Q: What does rVV10 give for AlBN2 in Amm2?
A: The mean separation ⟨d⟩ between aluminum and its 3 closest neighbors is 1.790 Å.